First-principles data

Compound; Space group; Functional; Result; experiment
intermetallic MgPdGa; P6₃/mmc; r²SCAN, from the optical spectrum; intraband plasma energy ħω_p 7.29 eV; -
Janus SnSeS; P3m1; r²SCAN, of the electrons alone, at long wavelengths; "optical birefringence 0.470; optical refractive index 2.810"; -
Sr₂GaSbO₆; R3; r2SCAN; electron band mass 0.41 m₀; -
barium thorium palladium phosphide Ba₂Th₃Pd₅P₅; P3m1; r2SCAN; "mass density 8.37 g cm⁻³; cohesive energy per atom 5.24 eV/atom; DOS(EF) 0.426 per eV per atom"; -
Cs2AgCl3; Immm; r²SCAN+rVV10; net magnetization 0.00 μ_B/atom; -
palladium platinum aluminum silicide Pd₃PtAl₃Si; R3; r2SCAN; formation enthalpy -0.87 eV/atom; -
yttrium zirconium oxide Y₂Zr₃O₉; P-1; r2SCAN; cell volume per atom 12.5 A^3/atom; -
barium magnesium antimonide BaMg₂Sb₂; I4/mmm; r2SCAN; total (electronic + ionic) dielectric constant 26.8; -
tetratin triphosphide; R-3m; anisotropic Eliashberg theory in PBEsol; anisotropic Eliashberg Tc 0.3 K; -
lead(II) sulfide; Cmcm; r2SCAN; "mass density 7.44 g cm⁻³; cohesive energy per atom 3.53 eV/atom"; "PbS (Fm-3m): cohesive energy 574.2 kJ/mol (298 K); PbS (cubic, Fm-3m): density 7.61 g/cm³"
sodium bismuth hydride Na₅Bi₂H; Cm; r2SCAN; cell volume per atom 28.1 A^3/atom; -
magnesium zinc phosphide MgZnP₂; P4/mmm; PBEsol; net magnetization 0.00 μ_B/atom; -